Compound	Symmetry	Case	Method	Remark	Result
ordered Sn0.1875Ge0.0625Si0.75	Cm, #8	-	LAK	-	DOS near EF (about ±0.4 eV) 0.073 states/eV per atom
FeAl6	Cmcm, #63	Zn(Al) center (site 2 of 3), on 1 of 24 sublattice sites	optB88-vdW	-	DOS near EF (about ±0.4 eV) 0.324 states/eV per atom
La8GeSe7	I4/mmm, #139	-	HISS	-	DOS near EF (about ±0.4 eV) 0.424 states/eV per atom
Au12Cu3Zn	P4/mmm, #123	-	optB86b-vdW	doubtful	DOS near EF (about ±0.4 eV) 0.323 states/eV per atom
Ni2Ge (dinickel germanide)	P6_3/mmc, #194	Sc(Ge) center, on 1 of 12 sublattice sites	HSE06 hybrid DFT	-	DOS near EF (about ±0.4 eV) 0.385 states/eV per atom
Zn2AlTe4	P-42m, #111	Mn(Zn) center, on 1 of 8 sublattice sites	HSE06 hybrid DFT	-	DOS near EF (about ±0.4 eV) 0.385 states/eV per atom; spin polarisation near the Fermi level 37.45 %; total magnetization of the cell 1.309 μ_B; max. atomic spin moment ms 4.399 μ_B
Zr5S8	C2/m, #12	neutral V(Zr) center (site 3 of 3), supercell of 26 atoms	r2SCAN meta-GGA	-	DOS near EF (about ±0.4 eV) 0.316 states/eV per atom
CoNiCuAl2	P3m1, #156	Au(Cu) center, on 1 of 6 sublattice sites	SCAN	-	DOS near EF (about ±0.4 eV) 0.572 states/eV per atom